{"compound": "SnPbGe2Si2", "space_group": "P-1", "method": "GGA-PBEsol", "transverse speed of sound in a polycrystal [km/s]": 2.394, "elastic Debye temperature [K]": 267.4}